Calculated properties

| crystal | space group | case | theory | remark | result | experiment |
|---|---|---|---|---|---|---|
| GaBN$_2$ | P-4m2 | uniaxially strained by +2% along [110], zero transverse strain | vdW-DF2 | doubtful: the result may have an error that comes from the set-up or the analysis | effective mass of electrons 0.49 m_0 | - |
| ZnTe | R-3m | - | r2SCAN+D3(BJ) | - | calculated minimum direct energy gap 1.249 eV | ZnTe (cubic, F-43m): band gap 2.25 eV (300 K) |
| Ta$_3$Pb$_3$C$_4$Ge$_2$ | Pmm2 | - | optPBE-vdW | - | electronic DOS in a window of about ±0.4 eV centered on the Fermi energy 0.537 states/eV per atom | - |
| Ni$_6$Al$_5$Pb | Cmmm | - | DFT-r2SCAN | - | formation energy per atom -0.43 eV/atom | - |
| HfFe$_2$Pd$_9$ | P4/mmm | (110) in-plane biaxial strain of +1% | DFT-r2SCAN | - | net spin moment 0.75 μB/atom | - |
| AgRbLi$_2$Te$_2$ | P4mm | - | DFT-PBEsol | - | elastic modulus C$_{11}$ 45.00 GPa; elastic modulus C$_{12}$ 1.20 GPa; elastic modulus C$_{13}$ 14.54 GPa; elastic modulus C$_{33}$ 34.28 GPa; elastic modulus C$_{44}$ -3.41 GPa | - |
| famatinite Cu3SbS4 | I-42m | -0.5% uniaxial strain along [001] | PBEsol+D3 | - | calculated band gap 0.00 eV | unstrained Cu3SbS4 (famatinite, I-42m): band gap 0.74 eV (298 K) |
| InSbS$_3$ | P3m1 | - | r2SCAN+D3(BJ) | - | harmonic average of the effective mass of holes over crystal directions 0.773 m_0 | - |
| stannite-type CuMn$_2$InSe$_4$ | I-42m | +1% [110] uniaxial strain | DFT-r2SCAN | - | net spin moment 0.00 μB/atom | - |
| InAlS2 | R-3m | - | WC | doubtful: it includes the strain energy of another functional's geometry | formation energy per atom -0.79 eV/atom | - |
| In$_6$BAs$_7$ | R3m | - | MACE-MPA-0 (machine-learned potential) | - | atomic volume 27.6 Å³ per atom | - |
| Ti7W6O30 | P3 | - | BLYP | - | formation energy per atom -2.81 eV/atom | - |
| Tb$_2$O$_2$Te | I4/mmm | - | PBEsol+SOC | - | net spin moment 2.37 μB/atom | - |
| Sr2HgGe | Pm-3m | - | DFT-r2SCAN | - | atomic volume 29.8 Å³ per atom | - |
| KFeHf$_2$O$_6$ | Amm2 | - | r2SCAN+rVV10 | not the ground state | net spin moment 0.50 μB/atom | - |
| Li$_2$SiSeO$_6$ | R3 | - | PET-OMat-S (machine-learned potential) | - | elastic modulus C$_{44}$ 14.00 GPa; polycrystalline Poisson's ratio ν (Hill average) 0.282 | - |